Calculated properties

| Formula | Symmetry | Functional | Result |
|---|---|---|---|
| Ba3CeTh2N6 | C2/m | r²SCAN | electrons per atom (filled shells, Th 6d) 1.9; band centre from the valence band top (filled shells, Th 6d) -2.02 eV; electrons per atom (filled shells, Th 5f) 0.6; band centre from the valence band top (filled shells, Th 5f) -1.19 eV; electrons per atom (filled shells, N 2p) 4.2; band centre from the valence band top (filled shells, N 2p) -1.42 eV |
| Ag2Cu3F8 | C2/m | r²SCAN | electron density of states mass 18 m_e; effective density of conduction states at 300 K 1.9e+21 per cm³; distance to the next conduction band of its spin 0.00 eV; distance to the conduction bottom of the other spin 1.08 eV; hole mass 2.4 m_e; hole density of states mass 2.7 m_e |
| BiZn2O2(PO4) | Pnma | r²SCAN | electron mass (along b) 0.49 m_e; electron mass (along c) 0.83 m_e |
| Ag2MnGeTe4 | Pmn2_1 | r2SCAN+rVV10 | mean Bader basin volume (Ag) 25.0 Å³; mean Bader basin volume (Mn) 17.5 Å³; mean Bader basin volume (Ge) 20.6 Å³; mean Bader basin volume (Te) 39.4 Å³ |
| LaEuGe2O7 | C2 | r²SCAN | electrons per atom (filled shells, Eu 4f) 6.2; band centre from the valence band top (filled shells, Eu 4f) -0.76 eV; electrons per atom (filled shells, Ge 4s) 0.5; band centre from the valence band top (filled shells, Ge 4s) -6.97 eV; electrons per atom (filled shells, Ge 4p) 1.0; band centre from the valence band top (filled shells, Ge 4p) -3.89 eV |
| Al2SbSe4 | P4/nnc | r2SCAN+rVV10 | volume 26.4 Å³/atom |
| Ba3Fe2IrO9 | P-3m1 | r2SCAN+U | nearest neighbours (Fe–O) 1.93 Å; nearest neighbours (Ir–O) 1.95 Å; nearest neighbours (Ba–O) 2.84 Å |
| Co2Fe3Ti(PO4)6 | R3 | r2SCAN+U | electron mass (in the ab plane) 21 m_e; electron mass (along c) 8.0 m_e |